Computed values

crystal & symmetry & functional & ΔE$_{f}$ [eV atom⁻¹] \\
\hline
SrPdPb & No. 62 & r²SCAN & -0.7 \\
TiV$_{3}$ & No. 65 & GGA-PBEsol & 0.1 \\
Ti8O13 & R-3 & r²SCAN+U+rVV10 & -3.2 \\
LiSrAg$_{2}$ & No. 194 & r²SCAN & -0.2 \\